ωB97X-D3(BJ) run on product-side complex in the gas-phase protolytic ligand exchange Rh(CH2CHCH2)(CO)2 + CH3OH → Rh(CH3O)(CO)2 + CH3CHCH2, singlet finished: entropy change from the isolated reactants at 298 K and 1 bar = -150.3 J/(mol K), q_Hirshfeld (first reactant fragment) = 0.28 e
ωB97X-D3(BJ) run on an intermediate of the gas-phase silylation Pt(CH3)2(CO)2 + SiH4 → Pt(SiH3)(CH3)(CO)2 + CH4, singlet, whose only reacting bonds are the old Pt-C and the new Pt-Si finished: entropy change from the isolated reactants at 298 K and 1 bar = -140.5 J/(mol K), Pt···H separation in the additional bonding contact between the reactants = 1.57 Å, Mayer bond order for the additional inter-reactant Pt-H bond = 0.80, C···Si separation in the additional bonding contact between the reactants = 4.55 Å, Mayer bond order for the additional inter-reactant C-Si bond = 0.17, q_Hirshfeld (first reactant fragment) = 0.21 e
ωB97X-D3(BJ) run on ligand-exchange intermediate for HfI4(g) + AlCl3(g) → HfClI3(g) + AlCl2I(g), singlet, with both the old and the new bonds finished: entropy change from the isolated reactants at 298 K and 1 bar = -171.2 J/(mol K), Hf···Cl separation in the additional bonding contact between the reactants = 2.70 Å, Mayer bond order for the additional inter-reactant Hf-Cl bond = 0.42, q_Hirshfeld (first reactant fragment) = -0.03 e
ωB97X-D3(BJ) run on intermediate of the gas-phase abstraction NiCl2 + SiH3 → NiCl + SiH3Cl, doublet, with both the old and the new bonds finished: entropy change from the isolated reactants at 298 K and 1 bar = -133.2 J/(mol K), Ni···Si separation in the additional bonding contact between the reactants = 2.73 Å, Mayer bond order for the additional inter-reactant Ni-Si bond = 0.19, q_Hirshfeld (first reactant fragment) = -0.22 e, net spin population on the first reactant fragment = 1.01
ωB97X-D3(BJ) run on post-reaction complex of the ligand exchange WO2Cl2 + Si2H6 → WH(O)2Cl + SiH3SiH2Cl in the gas phase, singlet finished: entropy change from the isolated reactants at 298 K and 1 bar = -147.7 J/(mol K), q_Hirshfeld (first reactant fragment) = -0.08 e
ωB97X-D3(BJ) run on ligand-exchange intermediate for HfI4(g) + AlH(CH3)2(g) → HfHI3(g) + Al(CH3)2I(g), singlet, with both the old and the new bonds finished: entropy change from the isolated reactants at 298 K and 1 bar = -161.3 J/(mol K), Hf···Al separation in the additional bonding contact between the reactants = 3.22 Å, Mayer bond order for the additional inter-reactant Hf-Al bond = 0.18, q_Hirshfeld (first reactant fragment) = 0.07 e
ωB97X-D3(BJ) run on the product complex of the gas-phase silylation Nb(CH3O)5 + Si2H6 → Nb(CH3O)4(SiH3) + SiH3OCH3, singlet finished: entropy change from the isolated reactants at 298 K and 1 bar = -189.3 J/(mol K), O···Si separation in the additional bonding contact between the reactants = 1.94 Å, Mayer bond order for the additional inter-reactant O-Si bond = 0.51, q_Hirshfeld (first reactant fragment) = 0.27 e
ωB97X-D3(BJ) run on reactant complex of the gas-phase reaction Hf(CH3)2Cp2 + SiF(OH)(OSiH3)2 → Hf(OSiF(OSiH3)2)(CH3)2Cp + CpH, singlet; second reactant: a molecular model of a silanol beside a fluoride; surface modeled: silica finished: entropy change from the isolated reactants at 298 K and 1 bar = -196.9 J/(mol K), q_Hirshfeld (first reactant fragment) = 0.05 e
ωB97X-D3(BJ) run on reactant-side complex in the gas-phase protolytic ligand exchange AlCl3 + HN(CH3)2 → Al(N(CH3)2)Cl2 + HCl, singlet finished: entropy change from the isolated reactants at 298 K and 1 bar = -166.7 J/(mol K), q_Hirshfeld (first reactant fragment) = -0.35 e
ωB97X-D3(BJ) run on reactant complex of the gas-phase reaction Ru(tmm)(CO)2 + C6H5OH → RuH(OC6H5)(tmm)(CO)2, singlet; second reactant: a molecular model of a phenolic hydroxyl; surface modeled: an oxidised carbon mask, or a resist; tmm: trimethylenemethane finished: entropy change from the isolated reactants at 298 K and 1 bar = -181.7 J/(mol K), d(Ru–C) of the shorter extra bond linking the two reactants = 2.45 Å, Mayer bond order of the shorter additional Ru-C bond between the two reactants = 0.29, r(Ru-C) for the longer additional inter-reactant bond = 2.50 Å, Ru-C Mayer bond index for the longer of the additional bonds between the reactant fragments = 0.25, q_Hirshfeld (first reactant fragment) = -0.09 e
ωB97X-D3(BJ) run on intermediate of the gas-phase ligand exchange TiCpCl3 + BH3 → TiHCpCl2 + BH2Cl, singlet, with both the old and the new bonds finished: entropy change from the isolated reactants at 298 K and 1 bar = -167.8 J/(mol K), Ti···B separation in the additional bonding contact between the reactants = 2.63 Å, Mayer bond order for the additional inter-reactant Ti-B bond = 0.23, q_Hirshfeld (first reactant fragment) = 0.21 e
ωB97X-D3(BJ) run on the reactant complex of the gas-phase addition MoO2I2 + HCHO → Mo(HCOO)(OH)I2, singlet finished: entropy change from the isolated reactants at 298 K and 1 bar = -146.0 J/(mol K), Mo···O separation in the additional bonding contact between the reactants = 2.56 Å, Mayer bond order for the additional inter-reactant Mo-O bond = 0.19, q_Hirshfeld (first reactant fragment) = -0.13 e